{"compound": "tetragonal K2V4F13", "space_group": "I4/mmm, no. 139", "method": "DFT-r2SCAN", "mass density [g cm⁻³]": 3.52, "signed distance to the hull of all other phases (positive above) [meV per atom]": 56, "E_coh [eV per atom]": 4.87}
{"compound": "rhombohedral Na2Au3In", "space_group": "R-3m, no. 166", "method": "DFT-PBE", "mass density [g cm⁻³]": 9.46, "signed distance to the hull of all other phases (positive above) [meV per atom]": -1, "E_coh [eV per atom]": 2.61, "density of states at the Fermi level [per eV per atom]": 0.32}
{"compound": "hexagonal MoOsB4", "space_group": "P-6m2, no. 187", "method": "DFT-PBE", "atomic volume [Å3/atom]": 9}
{"compound": "Ca2Pt3Sn", "space_group": "P6/mmm", "method": "DFT-r2SCAN", "magnetic moment [μB/atom]": 0.0}
{"compound": "tetragonal CaSO4", "space_group": "I4_1/amd, no. 141", "method": "G₀W₀@r2SCAN", "calculated smallest vertical QP gap minus fundamental QP gap (G₀W₀ without e–h interaction) [eV]": 0.00}
{"compound": "NiMnCr2O6", "space_group": "R3", "method": "DFT-PBE", "atomic volume [Å3/atom]": 10}
{"compound": "cubic SrYb3O4", "space_group": "Pm-3m, no. 221", "method": "DFT-HSE06", "calculated min. direct gap [eV]": 1.04}
{"compound": "orthorhombic Ti2O3", "space_group": "Immm, no. 71", "system": "double counting: fixed, kelvin: 600", "method": "PBEsol+DMFT at 600 K with a fixed double counting, paramagnetic", "calculated paramagnetic-phase band gap from dynamical mean-field theory [eV]": 0.0, "effective mass enhancement from dynamical mean-field theory": 1.4, "Sommerfeld constant per formula unit calculated within DMFT [mJ/(mol K²)]": 8.6, "largest persistent on-site moment along one axis in the paramagnetic DMFT solution [μ_B]": 0.2, "largest DMFT instantaneous local moment m_inst along the spin quantisation axis [μ_B]": 1.36, "measured": "Ti2O3 (corundum): band gap 0.1 eV (approximate, low-temperature semiconducting phase)"}
{"compound": "tetragonal Na3CoO4", "space_group": "I-42m, no. 121", "method": "DFT-r2SCAN", "max. atomic moment [μ_B]": 2.26, "net magnetization [T]": 0.00, "energetic preference for ferromagnetism over the lowest-lying alternative ordering [meV per magnetic atom]": -32.2}
{"compound": "K2MnPdF6", "space_group": "P4/m", "system": "transition: Néel", "method": "PBE force theorem, Monte Carlo", "T_N (magnetic force theorem) [K]": 553}
{"compound": "tetragonal Rb2SbBrCl4", "space_group": "I4mm, no. 107", "method": "r2SCAN+rVV10", "enthalpy of formation [eV per atom]": -1.6}
{"compound": "rock-salt LiI", "method": "DFT-PBE", "K0 [GPa]": 20, "measured": "bulk modulus 18.83 GPa (rock salt, single crystal, from stiffness constants)"}